crystal & space group & method & closest Sc–N contact distance [angstrom] & closest Zr–N contact distance [angstrom] & closest Zr–Ag contact distance [angstrom] \\
\hline
Sc2ZrAgN & P4/mmm & r²SCAN & 2.20 & 2.24 & 3.11 \\